DFT results

formula	symmetry	system	method	result
bcc molybdenum	-	(111) surface plane, t_film = 9.9 Å	PBEsol	mean nearest-neighbor separation 2.564 Å; slab thickness d between the centres of the outermost atoms 8.508 Å; smallest interatomic separation 2.441 Å
PdNiSi₂	P2₁/m	(001) surface plane, t_film = 11.8 Å	PBE	mean nearest-neighbor separation 2.330 Å; slab thickness d between the centres of the outermost atoms 10.65 Å; smallest interatomic separation 2.288 Å
CuAl	R-3m	(11-20) surface, 6.9 Å film	r2SCAN	mean nearest-neighbor separation 2.528 Å; slab thickness d between the centres of the outermost atoms 5.557 Å; smallest interatomic separation 2.465 Å
Ta₂NbC₃	Immm	(010) surface plane, t_film = 6.7 Å	PBEsol	mean nearest-neighbor separation 2.149 Å; slab thickness d between the centres of the outermost atoms 4.634 Å; smallest interatomic separation 2.073 Å
CsNa₃O₂	C2/m	(100) surface plane, t_film = 6.7 Å	PBEsol	mean nearest-neighbor separation 2.384 Å; slab thickness d between the centres of the outermost atoms 5.661 Å; smallest interatomic separation 2.317 Å
HfTi₂	P6̄m2	(112̄0) surface plane, t_film = 4.7 Å	PBEsol	mean nearest-neighbor separation 2.713 Å; slab thickness d between the centres of the outermost atoms 2.770 Å; smallest interatomic separation 2.694 Å
anti-CdI2-type Ti2O	P-3m1	(11-20) surface, 7.4 Å film	PBE	mean nearest-neighbor separation 2.033 Å; slab thickness d between the centres of the outermost atoms 5.781 Å; smallest interatomic separation 1.965 Å
bismuth-I	-	(112̄0) surface plane, t_film = 11.5 Å	PBE	mean nearest-neighbor separation 2.999 Å; slab thickness d between the centres of the outermost atoms 8.803 Å; smallest interatomic separation 2.922 Å
HfCo2Si	P4/mmm	(110) surface, 3.9 Å film	PBEsol	mean nearest-neighbor separation 2.447 Å; slab thickness d between the centres of the outermost atoms 2.313 Å; smallest interatomic separation 2.369 Å
CdSiNSb	P3m1	(112̄0) surface plane, t_film = 3.9 Å	r2SCAN	mean nearest-neighbor separation 1.984 Å; slab thickness d between the centres of the outermost atoms 3.091 Å; smallest interatomic separation 1.615 Å
HfPtSi	Pnma	(010) surface plane, t_film = 3.9 Å	PBEsol	mean nearest-neighbor separation 2.532 Å; slab thickness d between the centres of the outermost atoms 2.491 Å; smallest interatomic separation 2.465 Å
t-hafnium oxide	-	(100) surface plane, t_film = 3.6 Å	PBEsol	mean nearest-neighbor separation 1.988 Å; slab thickness d between the centres of the outermost atoms 1.897 Å; smallest interatomic separation 1.988 Å
WMoN₂	P3m1	(112̄0) surface plane, t_film = 4.4 Å	PBEsol	mean nearest-neighbor separation 1.954 Å; slab thickness d between the centres of the outermost atoms 3.162 Å; smallest interatomic separation 1.908 Å
TaNbN₂	Imm2	(100) surface plane, t_film = 5.9 Å	PBEsol	mean nearest-neighbor separation 2.097 Å; slab thickness d between the centres of the outermost atoms 4.237 Å; smallest interatomic separation 2.031 Å
SnPtSe4	C2/m	sheet, 1 layer	PBE+D3(BJ)	mean nearest-neighbor separation 2.559 Å; z_max − z_min of the atomic positions 3.040 Å; unit cell dimension a 3.770 Å; unit-cell parameter b 6.514 Å
ScHfRu2	P4/mmm	(110) surface, 9.1 Å film	PBE	mean nearest-neighbor separation 2.718 Å; slab thickness d between the centres of the outermost atoms 6.859 Å; smallest interatomic separation 2.685 Å
WMo	Cmmm	(100) surface, 11.0 Å film	PBEsol	mean nearest-neighbor separation 2.663 Å; slab thickness d between the centres of the outermost atoms 9.137 Å; smallest interatomic separation 2.616 Å
2H-tantalum disulfide	-	2D slab, 2 monolayers	PBE+D3(BJ)	mean nearest-neighbor separation 2.469 Å; z_max − z_min of the atomic positions 9.171 Å; mean interlayer spacing ⟨d⟩ 6.032 Å
CsCl-type ScAg	-	(110) surface plane, t_film = 4.8 Å	PBEsol	mean nearest-neighbor separation 2.763 Å; slab thickness d between the centres of the outermost atoms 2.377 Å; smallest interatomic separation 2.763 Å
YTaO4	P21	(001) surface, 5.3 Å film	PBEsol	mean nearest-neighbor separation 2.022 Å; slab thickness d between the centres of the outermost atoms 4.327 Å; smallest interatomic separation 1.958 Å
AgCuAu₂Sn₂	Immm	(100) surface plane, t_film = 8.1 Å	PBE	mean nearest-neighbor separation 2.725 Å; slab thickness d between the centres of the outermost atoms 6.029 Å; smallest interatomic separation 2.660 Å
Y2GaAlN4	Cm	(010) surface, 5.2 Å film	PBEsol	mean nearest-neighbor separation 1.953 Å; slab thickness d between the centres of the outermost atoms 3.787 Å; smallest interatomic separation 1.813 Å
gold	Fm3̄m	(001) surface plane, t_film = 12.5 Å	PBE	mean nearest-neighbor separation 2.924 Å; slab thickness d between the centres of the outermost atoms 10.32 Å; smallest interatomic separation 2.918 Å
W3Te4S2	-	sheet	PBEsol	mean nearest-neighbor separation 2.536 Å; z_max − z_min of the atomic positions 3.892 Å; unit cell dimension a 5.822 Å; average distance d_avg from Te to the 3 nearest atoms 2.715 Å; average distance d_avg from S to the 3 nearest atoms 2.393 Å